DFT results

Within DFT-PBEsol, Mn on Si's site in 4H-SiC in P63mc (4H polytype, quasi-cubic (k) Si site, charge -1, 4 unpaired electrons) (remark: its small supercell probably lowers the symmetry; rough, as its electronic state depends on the k-points) is found to have a d_Mn–C (3 nearest C) of 1.98 Å and an interatomic distance r(Mn–C) to the 4th closest C atom of 2.00 Å.